At the optB88-vdW level, cubic intermetallic MgSc2Ir (space group Fm-3m) shows a heat of formation of -0.6 eV/atom.
According to PET-OMat-S (machine-learned potential), tetragonal intermetallic Zr2FeZn (space group P4/mmm) has a heat of formation of -0.2 eV/atom.
According to RPA@r2SCAN, tetragonal YZrC2 (yttrium zirconium carbide) (space group P4/mmm) has a heat of formation of -0.5 eV/atom.
According to r2SCAN, monoclinic F4O2Rb2Te (space group C2/m) has a heat of formation of -2.2 eV/atom.